DFT results

At the r2SCAN shifted to the HSE06 gap level, orthorhombic BaNiSc2S4 [Cmcm, no. 63] shows a real part of the refractive index for E ∥ a at 589 nm of 3.60, a RI at 589 nm (along b) of 2.96 and a c-axis refractive index at 589 nm of 4.67.
At the DFT (r2SCAN) level, orthorhombic HoCoGe2 [Cmcm, no. 63] shows a 5d orbital population per Ho atom (occupied states) of 2.2, an occupied Ho 5d band centre relative to EF of -2.91 eV, a 3d orbital population per Co atom (occupied states) of 8.0, an occupied Co 3d band centre relative to EF of -1.64 eV, a 4s orbital population per Ge atom (occupied states) of 1.3 and an occupied Ge 4s band centre relative to EF of -9.22 eV.
According to r2SCAN+rVV10, AsIF3 [Pc] has an interband contribution to ε2 at 0.5 eV of 0.02, an interband contribution to ε2 at 0.75 eV of 0.06, an interband contribution to ε2 at 1 eV of 0.06, an interband contribution to ε2 at 1.25 eV of 0.07, an interband contribution to ε2 at 1.5 eV of 0.11 and an interband contribution to ε2 at 2 eV of 1.4.
According to DFT (r2SCAN), TiW3Fe8 [P3m1] has a nearest-neighbour Fe–Fe distance of 2.36 Å, a nearest-neighbour W–Fe distance of 2.74 Å and a nearest-neighbour Ti–Fe distance of 2.78 Å.
According to DFT (r2SCAN), L21 Cu2HfAl has an interband contribution to ε2 at 0.5 eV of 1.2, an interband contribution to ε2 at 0.75 eV of 4.6, an interband contribution to ε2 at 1 eV of 7.3, an interband contribution to ε2 at 1.25 eV of 13, an interband contribution to ε2 at 1.5 eV of 20 and an interband contribution to ε2 at 2 eV of 18.
At the r2SCAN+rVV10 level, LaSeF [Pnma] shows a heat of formation of -3.27 eV per atom.
According to r2SCAN with spin–orbit coupling, monoclinic Ba2YGaO5 [P21/c, no. 14] has a spin-splitting energy ΔE (VB) of 0.00 meV, a valence-band spin-splitting coefficient α of 0.00 eV Å, an energy separation of the spin-split conduction bands of 0.00 meV and a spin-splitting strength α in the conduction band of 0.00 eV Å.
At the r2SCAN+rVV10 level, double perovskite Cs2NaErCl6 shows an incompressibility of 25 GPa.